Calculated properties

compound	system	theory	remark	stable charge state throughout the Si band gap [e]
SiO2/Si(001)	Si dangling bond (backed by three Si, a model of the Pb1 centre) with added Cl near the interface, z = 0.7 Å into Si, with z = 0 at interface 2	r²SCAN	one site in one model; shallow levels aren't counted; a lower structure may be missing	0.00